Calculated properties

Task: estimate the r2SCAN molecular dynamics result for the recoil ejection of Hf from the surface of m-HfO2(-111) surface, modified from bare by replacing O with 2 Cl (3.1 nm⁻²) (θ = 0° kick along the outward normal to Hf, anchored by 5 Hf-O and 1 Hf-Cl bonds, 2.63 Å below the highest atom, 1.31 nm² cell, 0 K) (remark: not checked against measurements; may be off, as the trajectory didn't conserve energy well).
Answer: estimated outward kinetic energy of the ejected HfO2 after a recoil of 22.56 eV 0.03 eV